Computed values

With GGA-PBEsol, we obtain for ZrAs2 (zirconium arsenide) [P4/nmm] a line resistivity at 8 nm linewidth and 300 K (square cross-section) of 32.4 μΩ-cm.

Calculations on YbNi2B2C [I4/mmm] with r2SCAN meta-GGA yield an electrical resistivity due to phonon scattering at 300 K in the direction of highest conductivity, calculated with r²SCAN of 15.98 μΩ-cm, a resistivity ratio of the least conductive to the most conductive direction at the r2SCAN level of 1.15, a r2SCAN electron-phonon resistivity at 77 K in the Ziman approximation of 1.68 μΩ-cm, a temperature coefficient of resistivity (TCR) due to electron-phonon scattering at 300 K, calculated with r2SCAN of 0.442 % per K, a Drude relaxation time at 300 K (r2SCAN) of 30.4 fs and a r2SCAN plasma frequency of 3.10 eV.

With r2SCAN meta-GGA, we obtain for Fe4AlB4 (iron aluminum boride) [Immm] a total magnetic moment per atom of 0.8 μB per atom.

With HSE06 hybrid DFT, we obtain for LaSeBr [Pca2_1] a computed min. direct gap of 3.14 eV.

Calculations on Li2PdH2 (lithium palladium hydride) [I4/mmm] with r2SCAN meta-GGA yield a lowest plasma frequency ω_p along any direction of 0.92 eV, a plasma frequency maximized over polarization directions of 3.97 eV, a v_F (rms) of 7.89 10⁵ m/s, a ρλ of 37.4 10⁻¹⁶ Ω m², a minimum ρλ over the transport axes of 25.6 10⁻¹⁶ Ω m² and a resistivity times electron mean free path along the axis where the product is largest of 468.3 10⁻¹⁶ Ω m².

Calculations on LuCuS2 [P21/c] with r2SCAN+rVV10 yield an ε(0) of 18.

Calculations on Li3Ru2CuSi2 (lithium ruthenium copper silicide) [P-4m2] with GGA-PBEsol yield a V/N of 12 Å^3/atom.

With HSE06 with spin-orbit coupling, we obtain for Sb2Te2Se [R3m] a ΔE_valley (VBM, HSE06) of 0.000 meV and a HSE06 lowest direct band gap minus fundamental band gap, both including spin–orbit coupling of 0.14 eV.